Within PBEsol+D3(BJ), MgCdIn4O8 (F-43m) is found to have a ΔH_mix relative to CdIn2O4 (Fd-3m) and MgIn2O4 (Fd-3m) of 9.454 meV/atom.